1. Sn<sub>3</sub>Si<sub>4</sub> (space group C2/m), V<sub>Sn</sub>[0] defect (site 3 of 3), 42-atom cell, Sn-rich: HSE (remark: doubtful: it includes the strain energy of another functional's geometry) defect formation enthalpy ΔH<sub>f</sub> 4.1 eV
2. Sc<sub>3</sub>S<sub>2</sub> (space group R-3m), V<sub>S</sub>[0] defect, 35-atom cell, Sc-rich: GGA-PBEsol defect formation enthalpy ΔH<sub>f</sub> 0.2 eV
3. Ti2Mo4Si5 (space group C2/c), neutral Mo vacancy (8-fold site), 44-atom cell, from the pure elements: GGA-PBEsol (remark: doubtful: it relaxed to a cell whose proportions differ from the given one's by over 8%) defect formation enthalpy ΔH<sub>f</sub> 0.9 eV
4. InSb<sub>5</sub>Te<sub>9</sub> (space group P3m1), V<sub>Te</sub>[0] defect (site 3 of 9), 45-atom cell, from the pure elements: HSE (remark: doubtful: it includes the strain energy of another functional's geometry) defect formation enthalpy ΔH<sub>f</sub> 1.5 eV
5. Sr<sub>2</sub>Pt<sub>4</sub>Ga<sub>3</sub>Sn (space group P-4m2), V<sub>Pt</sub>[0] defect (site 1 of 3), 30-atom cell, from the pure elements: HSE (remark: doubtful: it includes the strain energy of another functional's geometry) defect formation enthalpy ΔH<sub>f</sub> 1.4 eV
6. Cu<sub>4</sub>Ga<sub>3</sub>AlSe<sub>8</sub> (space group P1), V<sub>Se</sub>[0] defect (site 7 of 8), 32-atom cell, from the pure elements: HSE (remark: doubtful: it includes the strain energy of another functional's geometry) defect formation enthalpy ΔH<sub>f</sub> 3.1 eV
7. PtCu (space group I4<sub>1</sub>/amd), V<sub>Cu</sub>[0] defect, 32-atom cell, Pt-rich: GGA-PBEsol defect formation enthalpy ΔH<sub>f</sub> 1.3 eV
8. Cd<sub>6</sub>ZnS<sub>2</sub>Se<sub>5</sub> (space group R3m), V<sub>Cd</sub>[0] defect (site 5 of 6), 42-atom cell, from the pure elements: LDA (remark: doubtful: it includes the strain energy of another functional's geometry) defect formation enthalpy ΔH<sub>f</sub> 4.0 eV
9. Ta<sub>2</sub>Sn<sub>3</sub>SSe<sub>9</sub> (space group P1), V<sub>Se</sub>[0] defect (site 5 of 9), 30-atom cell, from the pure elements: HSE06+D3(BJ) (remark: doubtful: it includes the strain energy of another functional's geometry) defect formation enthalpy ΔH<sub>f</sub> 2.0 eV
10. W<sub>3</sub>Ni<sub>2</sub>N (space group P4<sub>1</sub>32), N<sub>Ni</sub>[0] defect, 24-atom cell, from the pure elements: HSE (remark: doubtful: it includes the strain energy of another functional's geometry) defect formation enthalpy ΔH<sub>f</sub> 3.6 eV
11. Mg<sub>3</sub>Zn<sub>8</sub>Ga (space group Cm), V<sub>Zn</sub>[0] defect (site 2 of 6), 36-atom cell, from the pure elements: LDA (remark: doubtful: it includes the strain energy of another functional's geometry) defect formation enthalpy ΔH<sub>f</sub> 1.0 eV
12. HfZr<sub>3</sub>Sb<sub>2</sub>As<sub>2</sub> (space group P3m1), Sb<sub>i</sub>[0] defect, 32-atom cell, from the pure elements: HSE (remark: doubtful: it includes the strain energy of another functional's geometry) defect formation enthalpy ΔH<sub>f</sub> 4.3 eV
13. La<sub>2</sub>Ni<sub>3</sub>Ga<sub>2</sub> (space group P2<sub>1</sub>/m), V<sub>Ni</sub>[0] defect (6-fold site), 28-atom cell, from the pure elements: MACE-MPA-0 (machine-learned potential) defect formation enthalpy ΔH<sub>f</sub> 1.1 eV
14. Cr<sub>2</sub>WMoC<sub>4</sub> (space group Pmm2), Mo<sub>W</sub>[0] defect, 32-atom cell, from the pure elements: GGA-PBEsol defect formation enthalpy ΔH<sub>f</sub> 0.0 eV
15. Nb<sub>2</sub>Al (space group I4/mcm), V<sub>Nb</sub>[0] defect, 24-atom cell, Nb-rich: GGA-PBEsol defect formation enthalpy ΔH<sub>f</sub> 3.0 eV
16. Sr<sub>2</sub>Zn<sub>3</sub>Al<sub>4</sub>Si (space group P-4m2), Zn<sub>i</sub>[0] defect, 30-atom cell, from the pure elements: AM05 (remark: doubtful: it includes the strain energy of another functional's geometry) defect formation enthalpy ΔH<sub>f</sub> 2.1 eV
17. ordered Mg<sub>0.5</sub>Zn<sub>0.5</sub>O (space group Pmc2<sub>1</sub>), Mg<sub>i</sub>[0] defect, 32-atom cell, from the pure elements: AM05 (remark: doubtful: it includes the strain energy of another functional's geometry) defect formation enthalpy ΔH<sub>f</sub> 1.8 eV
18. LaTlI, V<sub>La</sub>[0] defect in a sheet, 24-atom cell, from the pure elements: SevenNet-0 (machine-learned potential) defect formation enthalpy ΔH<sub>f</sub> 1.7 eV
19. Ca2MnSbO6 (space group C2/m), neutral Mn-on-Ca antisite, 40-atom cell, from the pure elements: GGA-PBEsol (remark: not the ground state) defect formation enthalpy ΔH<sub>f</sub> 4.5 eV
20. Ca<sub>2</sub>Cu<sub>4</sub>GaSi<sub>3</sub> (space group P-4m2), V<sub>Ca</sub>[0] defect, 30-atom cell, from the pure elements: r²SCAN defect formation enthalpy ΔH<sub>f</sub> 3.8 eV
21. NaCuMnSe<sub>2</sub> (space group Cm), Se<sub>i</sub>[0] defect, 30-atom cell, from the pure elements: BEEF-vdW (remark: doubtful: it includes the strain energy of another functional's geometry) defect formation enthalpy ΔH<sub>f</sub> 2.6 eV
22. AuBiOS (space group Cmme), neutral Bi-on-S antisite, 32-atom cell, from the pure elements: OFR2 (remark: doubtful: it includes the strain energy of another functional's geometry) defect formation enthalpy ΔH<sub>f</sub> 2.4 eV
23. ordered Ta<sub>0.125</sub>Nb<sub>0.875</sub> (space group I4/mmm), Ta<sub>Nb</sub>[0] defect (site 1 of 3), 32-atom cell, Ta-rich: SevenNet-0 (machine-learned potential) defect formation enthalpy ΔH<sub>f</sub> 0.0 eV
24. HfPt<sub>2</sub>S<sub>3</sub>Se<sub>3</sub> (space group P3m1), V<sub>S</sub>[0] defect (site 1 of 3), 36-atom cell, from the pure elements: LDA (remark: doubtful: it includes the strain energy of another functional's geometry) defect formation enthalpy ΔH<sub>f</sub> 2.5 eV
25. TiNiSi<sub>4</sub> (space group C2/m), V<sub>Ti</sub>[0] defect, 36-atom cell, from the pure elements: LDA (remark: doubtful: it includes the strain energy of another functional's geometry) defect formation enthalpy ΔH<sub>f</sub> 3.0 eV
26. TiAlV<sub>2</sub>C<sub>4</sub> (space group P-1), Vac<sub>C</sub>[0] defect (next to 2 Al, 1 Ti and 3 V), 32-atom cell, from the pure elements: r²SCAN+rVV10 defect formation enthalpy ΔH<sub>f</sub> -0.2 eV
27. CuAlTe<sub>2</sub>, V<sub>Te</sub>[0] defect (site 1 of 2) in a sheet, 36-atom cell, from the pure elements: HSE (remark: doubtful: it includes the strain energy of another functional's geometry) defect formation enthalpy ΔH<sub>f</sub> 1.8 eV
28. V<sub>2</sub>Te<sub>3</sub> (space group R-3c), Vac<sub>V</sub>[0] defect, 30-atom cell, Te-rich: GGA-PBEsol defect formation enthalpy ΔH<sub>f</sub> 0.1 eV
29. RhPtAl<sub>2</sub> (space group Cmmm), V<sub>Rh</sub>[0] defect, 32-atom cell, from the pure elements: PET-MAD-S 1.6 (machine-learned potential) defect formation enthalpy ΔH<sub>f</sub> 1.9 eV
30. Ca<sub>2</sub>Pt<sub>3</sub>PdSi<sub>4</sub> (space group C222), V<sub>Pt</sub>[0] defect (5-fold site), 30-atom cell, from the pure elements: r²SCAN+SOC (remark: doubtful: it includes the strain energy of another functional's geometry) defect formation enthalpy ΔH<sub>f</sub> 3.4 eV
31. HfAuAl (space group P63/mmc), neutral Hf vacancy, 36-atom cell, from the pure elements: GGA-PBEsol (remark: doubtful: the cell's symmetry or starting geometry may have kept it from a lower structure) defect formation enthalpy ΔH<sub>f</sub> 1.1 eV
32. CaLa<sub>9</sub>Y<sub>2</sub> (space group P4/mmm), V<sub>La</sub>[0] defect (site 4 of 4), 24-atom cell, from the pure elements: GGA-PBEsol defect formation enthalpy ΔH<sub>f</sub> 1.6 eV